Simulation summary

| Formula | Case | Method | Remark | m_Hirshfeld(Sr) [μ_B] | net spin moment [μ_B] |
|---|---|---|---|---|---|
| one Sr adatom on free-standing monolayer 1H-MoS2 with a 21.8° pentagon-heptagon tilt boundary containing S-S bonds | at its final position after adsorption | r²SCAN+rVV10 | the spin state depends on the k-mesh | 0.00 | 2 |